Crystal; System; Theory; Remark; Result
W (110), bare; "reaction HfCl4 → HfCl3* + Cl* at a full inhibitor layer of octylphosphonic acid (bound by OctPO3H2 → PC8H18O3* + ½ H2; 5.4 per nm²), less one molecule per cell,, 10 Pa gas pressure, 1.48 nm² cell"; transition-state theory on rev-vdW-DF2//r2SCAN+rVV10; "not checked against measurements; a structure isn't fully relaxed; an upper limit; from a constrained structure, not a true saddle; the reference layer relaxed to a lower form; the top may be a constrained point on the way into the layer; the true top may be higher; with estimated vibrations"; "Arrhenius parameter E_a for the rate constant from the adsorbed state at 250 °C 2.13 eV; log10 of the rate constant from the adsorbed state in s⁻¹ at 250 °C -8.9; log10 of the reactive sticking coefficient at 250 °C -23.1"
Cu (111), bare; "reaction HfCp(OMe)3 → Hf(C5H5)(OMe)2* + OMe* (HfCp(OMe)3 = (cyclopentadienyl)trimethoxohafnium) at a full inhibitor layer of acetylacetone (enol) (bound by Hacac → C5H7O2* + ½ H2; 2.7 per nm²), less one molecule per cell,, 10 Pa gas pressure, 1.48 nm² cell"; transition-state theory on rev-vdW-DF2//r2SCAN+rVV10; "not checked against measurements; a lower path may exist; the inhibitors move aside, over an unknown barrier; with estimated vibrations"; "Arrhenius parameter E_a for the rate constant from the adsorbed state at 250 °C 0.74 eV; log10 of the rate constant from the adsorbed state in s⁻¹ at 250 °C 6.0; common logarithm of the rate coefficient for the reverse process (per second) at 250 °C 11.7; log₁₀ of the forward reaction rate per surface site (s⁻¹) at 250 °C, back reaction ignored -6.8"